Computed values

formula & case & theory & remark & polar displacement ratio u_max/u0 (peak between walls over uniform layer) \\
\hline
an uncharged 180° domain wall in an SnS-type monolayer of SiTe & started between two rows, two walls per 6 cells & r2SCAN+rVV10 & not checked against measurements; the wall may be at a saddle, and functionals differ widely & 0.54 \\